## Ba₆SnO₂(001) surface in C2/m
DFT-r2SCAN results
remark: on (001), next to Ba
DFT-r2SCAN reaction barrier for NH₃ dissociation from the adsorbed molecular precursor: 0.85 eV
r2SCAN activation energy for NH₃ dissociation from the gas phase: 0.29 eV
r2SCAN dissociative adsorption energy of NH₃ (adjacent fragments): -1.83 eV
r2SCAN transition-state energy for NH₃ dissociation: 0.29 eV

## Ba₄Zn₂O(001) surface in P4/mmm
DFT-r2SCAN results
remark: on the BaO side of (001), N next to Ba, H to Ba and O
DFT-r2SCAN reaction barrier for NH₃ dissociation from the adsorbed molecular precursor: 0.13 eV
r2SCAN transition-state energy for NH₃ dissociation: -0.44 eV

## ScZr₃C₄(001) surface in I4/mmm
DFT-r2SCAN results
remark: on the ScZrC2 side of (001), N next to Zr, H to C and Zr
DFT-r2SCAN reaction barrier for NH₃ dissociation from the adsorbed molecular precursor: 0.77 eV
r2SCAN transition-state energy for NH₃ dissociation: 0 eV

## CaEu₄C₃P₂(010) surface in Pnma
DFT-r2SCAN results
remark: on (010), N next to Eu, H to Eu and P
DFT-r2SCAN reaction barrier for NH₃ dissociation from the adsorbed molecular precursor: 0.52 eV
r2SCAN transition-state energy for NH₃ dissociation: -0.62 eV

## Ti₃V₂As₃(0001) surface in P6₃/mcm
DFT-r2SCAN results
remark: on (0001), N next to Ti and V, H to Ti
DFT-r2SCAN reaction barrier for NH₃ dissociation from the adsorbed molecular precursor: 0.74 eV
r2SCAN transition-state energy for NH₃ dissociation: -0.24 eV
r2SCAN dissociative adsorption energy of NH₃ (adjacent fragments): -2.43 eV

## ScNiAs in Pnma, (210) surface
DFT-r2SCAN results
remark: on (210), N next to Sc, H to Ni and Sc
DFT-r2SCAN reaction barrier for NH₃ dissociation from the adsorbed molecular precursor: 1.11 eV
r2SCAN transition-state energy for NH₃ dissociation: -0.03 eV
r2SCAN dissociative adsorption energy of NH₃ (adjacent fragments): -0.89 eV

## YNi₄Ge(11-21) surface in P-6m2
DFT-r2SCAN results
remark: on (11−21), N next to Ni and Y, H to Ni
DFT-r2SCAN reaction barrier for NH₃ dissociation from the adsorbed molecular precursor: 0.71 eV
r2SCAN transition-state energy for NH₃ dissociation: -0.48 eV

## BaSrGe in Pnma, (100) surface
DFT-r2SCAN results
remark: on (100), N next to Ba and Sr, H to Ba, Ge and Sr
DFT-r2SCAN reaction barrier for NH₃ dissociation from the adsorbed molecular precursor: 0.65 eV
r2SCAN transition-state energy for NH₃ dissociation: -0.03 eV

## Sc₅GeSe₅(010) surface in C2/m
DFT-r2SCAN results
remark: on (010), N next to Sc, H to Ge and Sc
DFT-r2SCAN reaction barrier for NH₃ dissociation from the adsorbed molecular precursor: 1.33 eV
r2SCAN activation energy for NH₃ dissociation from the gas phase: 0.22 eV
r2SCAN dissociative adsorption energy of NH₃ (adjacent fragments): -0.15 eV
r2SCAN transition-state energy for NH₃ dissociation: 0.22 eV

## HfAs2 in Pnma, (210) surface
DFT-r2SCAN results
remark: on (210), N next to Hf, H to As and Hf
DFT-r2SCAN reaction barrier for NH₃ dissociation from the adsorbed molecular precursor: 1.09 eV
r2SCAN transition-state energy for NH₃ dissociation: -0.32 eV

## Y10Ga2TeS7 in Pm, (301) surface
DFT-r2SCAN results
remark: on the second side of (301), N next to Y, H to Ga and Y
DFT-r2SCAN reaction barrier for NH₃ dissociation from the adsorbed molecular precursor: 0.83 eV
r2SCAN transition-state energy for NH₃ dissociation: -0.18 eV
r2SCAN dissociative adsorption energy of NH₃ (adjacent fragments): -1.14 eV

## Ca₃Eu₂C₃P₂(010) surface in Pnma
DFT-r2SCAN results
remark: on (010), N next to Ca and Eu, H to Ca, Eu and P
DFT-r2SCAN reaction barrier for NH₃ dissociation from the adsorbed molecular precursor: 0.52 eV
r2SCAN transition-state energy for NH₃ dissociation: -0.66 eV

## DyCo₂In(001) surface in Pmma
DFT-r2SCAN results
remark: on (001), nearest to Dy and In
DFT-r2SCAN reaction barrier for NH₃ dissociation from the adsorbed molecular precursor: 1.28 eV
r2SCAN activation energy for NH₃ dissociation from the gas phase: 0.32 eV
r2SCAN transition-state energy for NH₃ dissociation: 0.32 eV

## ordered Ba₁.₅Sr₀.₅Si(100) surface in P2₁/m
DFT-r2SCAN results
remark: on (100), N next to Ba and Sr, H to Ba, Si and Sr
DFT-r2SCAN reaction barrier for NH₃ dissociation from the adsorbed molecular precursor: 0.50 eV
r2SCAN transition-state energy for NH₃ dissociation: -0.08 eV

## Sc₅GaS₄(001) surface in I4/m
DFT-r2SCAN results
remark: on (001), N next to Sc, H to Ga and Sc
DFT-r2SCAN reaction barrier for NH₃ dissociation from the adsorbed molecular precursor: 1.04 eV
r2SCAN activation energy for NH₃ dissociation from the gas phase: 0.09 eV
r2SCAN dissociative adsorption energy of NH₃ (adjacent fragments): -0.69 eV
r2SCAN transition-state energy for NH₃ dissociation: 0.09 eV

## CaYGa₂As₃(11-20) surface in P3m1
DFT-r2SCAN results
remark: on (11−20), N next to Ca and Y, H to As and Ca
DFT-r2SCAN reaction barrier for NH₃ dissociation from the adsorbed molecular precursor: 0.73 eV
r2SCAN transition-state energy for NH₃ dissociation: -0.45 eV

## Zr₃TaC₄(100) surface in Pm-3m
DFT-r2SCAN results
remark: on the ZrTaC2 side of (100), N next to Ta, H to C and Ta
DFT-r2SCAN reaction barrier for NH₃ dissociation from the adsorbed molecular precursor: 0.92 eV
r2SCAN activation energy for NH₃ dissociation from the gas phase: 0.08 eV
r2SCAN transition-state energy for NH₃ dissociation: 0.08 eV

## Th3UC4 in Cmmm, (201) surface
DFT-r2SCAN results
remark: on (201), N next to Th, H to C and Th
DFT-r2SCAN reaction barrier for NH₃ dissociation from the adsorbed molecular precursor: 0.34 eV
r2SCAN transition-state energy for NH₃ dissociation: -0.26 eV

## Sc6As5Se in R3m, (01-111) surface
DFT-r2SCAN results
remark: on the first side of (0 1 −1 11), N next to Sc, H to As
DFT-r2SCAN reaction barrier for NH₃ dissociation from the adsorbed molecular precursor: 0.87 eV
r2SCAN transition-state energy for NH₃ dissociation: -0.64 eV
r2SCAN dissociative adsorption energy of NH₃ (adjacent fragments): -1.99 eV

## Y4AlTe3 in P2/c, (10-1) surface
DFT-r2SCAN results
remark: on (10−1), N next to Y, H to Al and Y
DFT-r2SCAN reaction barrier for NH₃ dissociation from the adsorbed molecular precursor: 0.94 eV
r2SCAN transition-state energy for NH₃ dissociation: -0.15 eV
r2SCAN dissociative adsorption energy of NH₃ (adjacent fragments): -1.28 eV

## CaLaCoCuGe₂N₂(111) surface in Pmm2
DFT-r2SCAN results
remark: on the second side of (111), N next to La, H to Ca, La and N
DFT-r2SCAN reaction barrier for NH₃ dissociation from the adsorbed molecular precursor: 0.61 eV
r2SCAN transition-state energy for NH₃ dissociation: -0.14 eV

## Ce₃Ni₃Sb₄(110) surface in I-43d
DFT-r2SCAN results
remark: on (110), N next to Ce and Ni, H to Ni
DFT-r2SCAN reaction barrier for NH₃ dissociation from the adsorbed molecular precursor: 0.93 eV
r2SCAN transition-state energy for NH₃ dissociation: -0.12 eV

## La₄Zn₂O(001) surface in I4/mmm
DFT-r2SCAN results
remark: on (001), N next to La, H to La and Zn
DFT-r2SCAN reaction barrier for NH₃ dissociation from the adsorbed molecular precursor: 0.79 eV
r2SCAN activation energy for NH₃ dissociation from the gas phase: 0.06 eV
r2SCAN dissociative adsorption energy of NH₃ (adjacent fragments): -1.28 eV
r2SCAN transition-state energy for NH₃ dissociation: 0.06 eV

## HfTi₃C₃N(101) surface in P2₁/m
DFT-r2SCAN results
remark: on (101), N next to Hf, H to C and Hf
DFT-r2SCAN reaction barrier for NH₃ dissociation from the adsorbed molecular precursor: 0.82 eV
r2SCAN transition-state energy for NH₃ dissociation: -0.15 eV